{"compound": "the intermediate in the aqueous cleavage of the Si-Br bond of Si(SiH3)3-Br (a cluster model of silicon after a halogen's etch) by water", "system": "4 further explicit waters, in pure water, associative path; at this point: adduct", "method": "ωB97M-V/SMD//B3LYP-D4", "Si-Br Wiberg bond order (bond to the leaving group)": 0.25, "intrinsic atomic orbital charge on the central Si [e]": 0.34, "intrinsic atomic orbital charge on the leaving Br [e]": -0.69, "Si-O Wiberg bond order (new bond)": 0.48}